{"compound": "breaking of the Si–N bond in the SiCN model compound Si(CH3)(OH)2-NHSiH3 by HF combined with H3PO4 under aqueous conditions", "system": "1 M pre-complexed etchant, +3 explicit H2O, associative route", "method": "LC-ωPBE-D3(BJ)/SMD//B3LYP-D4", "remark": "this method missed its lab check; ωB97M-V's Si-N barriers are far below those from measured etch rates", "ΔG‡(25 °C, largest rise from reactants or any earlier minimum) [kJ/mol]": 34.8, "lg(k/s⁻¹) per bond from Eyring theory at 25 °C and c(preassociated etchant) = 1 mol/L": 6.7}
{"compound": "rhombohedral AlLaO3", "system": "nitrogen–fluorine complex (NO–FO), charge 0, atom: N with 2 Al at 1.88 to 1.91 Å and 4 La at 2.52 to 2.76 Å, part of the defect", "method": "PBEsol ΔSCF on r2SCAN geometries", "remark": "such values missed their lab check", "N 1s core-level shift with respect to N_O in the -1 charge state [eV]": 0.21}
{"compound": "tetragonal ZrSiO4", "space_group": "I41/amd", "system": "hydrogen–lanthanum complex (H(i)–La(Zr)), charge +1, spin 1/2, about C1 symmetry, nucleus: Zr with 8 O at 2.06 to 2.30 Å, 2.22 Å from the atom with the most spin", "method": "DD-PBE0 on HSE06 geometries", "remark": "this charge is never the stable one", "quadrupolar coupling constant of ⁹¹Zr [MHz]": -23.1, "net unpaired spin inside the atomic Voronoi polyhedron [electrons]": -0.014}
{"compound": "w-AlN", "system": "carbon–carbon complex (CN–CN), minimum-energy configuration at every charge state", "method": "DD-r2SCAN", "remark": "not checked against measurements", "relaxation volume in charge state -1 with the Fermi level at the valence band maximum [Å³]": 7.8, "trace of the relaxation volume tensor for q = -1, E_F at the CBM [Å³]": 0.8, "dΔE_f/dε for (001) in-plane biaxial strain (positive in tension), q = -1, ε_F = 0 at the VBM [meV/%]": -329, "strain derivative of the defect formation energy for uniaxial stress along [100] (tensile strain positive), charge state -1, E_F at the VBM, minimum over defect orientations [meV/%]": -124, "formation energy change per unit tensile strain under [100] uniaxial stress, highest value over orientations, q = -1, E_F at the valence band maximum [meV/%]": -113}